crystal; space group; case; functional; remark; result
B3 aluminium antimonide; -; Cu incorporated on the Al sublattice, 1 in every 27 substituted; r2SCAN; doubtful: the moment doesn't fit the electron count, so bands are partly filled on this k-mesh; "cell spin magnetic moment 1.239 μ_B; largest atomic spin magnetic moment 0.178 μ_B"
Al₂Ga₂InSb₅; Imm2; -; MGGAC; -; electron effective mass 0.19 m₀
Au₂GaSn₂; Cmc2₁; (010) facet, 6.5 Å thick film; LDA; -; density of electronic states g(E) within roughly 0.2 eV on either side of the Fermi level 0.273 states/eV per atom
Cu₅Si (pentacopper silicide); P6̄2m; (101̄0) facet, 7.6 Å thick film; LDA; -; WF 4.82 eV
InLaOSe₂; P4/nmm; (100) facet, 8.2 Å thick film; HSEsol; -; calculated direct band gap 2.317 eV
CNb₂SSe; P3m1; ultrathin sheet, thickness 1 layer; TM; -; density of electronic states g(E) within roughly 0.2 eV on either side of the Fermi level 0.239 states/eV per atom
Cd₂Hg₄MgTe₇; P1; Al incorporated on the Hg sublattice (site 2 of 4), 1 in every 8 substituted; r2SCAN; doubtful; ΔE_sub -0.12 eV
SrY2S3; P-3m1; -; r2SCAN; -; "unit-cell edge length a 4.004 angstrom; unit cell dimension c 9.895 angstrom"
Cr₂Ga; I4/mmm; -; PBEsol; -; density of electronic states g(E) within roughly 0.4 eV on either side of the Fermi level 0.791 states/eV per atom
AlCrCu; P4/nmm; neutral Al-on-Cu antisite, 24-atom cell, chemical potentials of the pure elements; LDA; doubtful: it includes the strain energy of another functional's geometry; energy of formation 0.23 eV
Co₉Ti₂W; R3m; -; r2SCAN; -; "unit-cell edge length a 5.028 angstrom; unit cell dimension c 18.34 angstrom"
Nb2V2W3; Cm; -; mBEEF; -; calculated bandgap energy 0.00 eV
Al₄Co₂Ru₃Ta; Amm2; -; PBEsol; -; Debye characteristic temperature from elastic data 507.7 K
ScNi6Si6; P-31m; Cu substituting for Ni, 1 in 18; HSE06; -; density of electronic states g(E) within roughly 0.4 eV on either side of the Fermi level 0.309 states/eV per atom
K₂PbSeTe; P2₁/m; (010) facet, 13.5 Å thick film; r2SCAN; -; surface formation energy 0.24 J/m2
GaInSeTe; R3m; neutral In-site vacancy (next to 1 Ga and 3 Te), cell size N_atoms = 32; vdW-DF-C09; doubtful: the moment doesn't fit the electron count, so bands are partly filled on this k-mesh; calculated gap between the highest occupied and lowest unoccupied levels 0.000 eV
AgInSn; P2/m; -; MACE-MPA-0 (machine-learned potential); -; lowest Γ-point phonon frequency excluding acoustic modes (imaginary reported as negative) 34.11 cm⁻¹
ClSbTe; P3m1; neutral Te self-interstitial, 27-atom cell, chemical potentials of the pure elements; PET-OMat-S+D3(BJ) (machine-learned potential); -; energy of formation 1.79 eV
ZrTaAlC; P63mc; (10-10) surface, 10.9 Å film; PBEsol; -; density of electronic states g(E) within roughly 0.2 eV on either side of the Fermi level 0.602 states/eV per atom
AsGa₃InN₃; Cm; (010) facet, 8.7 Å thick film; HSE06; -; calculated bandgap energy 1.07 eV
CoPd₂Pt₂; I4/mmm; (110) facet, 7.6 Å thick film; r2SCAN; -; net magnetic moment μ 0.66 μ_B/atom
Co₂Ti₃; P4/mmm; -; MEAM (force field); -; V/N 13.5 Å3/atom
Ag₃Sc₄Zr; P4/mmm; -; r2SCAN; -; density of electronic states g(E) within roughly 0.4 eV on either side of the Fermi level 1.002 states/eV per atom
Heusler AlCo₂Zr; -; (110) facet, 4.2 Å thick film; PBEsol; -; net magnetic moment μ 0.00 μ_B/atom